DFT results

When a 2D slab of Bi₅SbS₉ (in-plane εxx = εyy = +3%) is calculated with LAK, the ionization potential (IP) is 6.54 eV.
We ran revTPSS on a 2D slab of AuBr and found that its ionization potential (IP) is 5.93 eV.
When a 2D slab of Pt₃TeSSe₄ (uniaxial strain of +0.8% parallel to the shortest primitive vector) is calculated with SCAN (remark: doubtful), the ionization potential (IP) is 5.94 eV.
We ran PBEsol on a 2D slab of TiSn₂Se₆ (uniaxially strained by +3% along a shortest lattice vector, transverse dimensions unchanged) and found that its ionization potential (IP) is 5.84 eV.
We ran PBE on a 2D slab of BSb (in-plane εxx = εyy = +2%) and found that its ionization potential (IP) is 4.70 eV.
When a 2D slab of BiSbSTe₂ is calculated with PW91, the ionization potential (IP) is 5.20 eV.
We ran PBE on a 2D slab of AgCuI₂ and found that its ionization potential (IP) is 5.11 eV.
When a 2D slab of Bi₂S₃ (with the lattice vectors of Bi₂Se₃) is calculated with PBE, the ionization potential (IP) is 6.52 eV.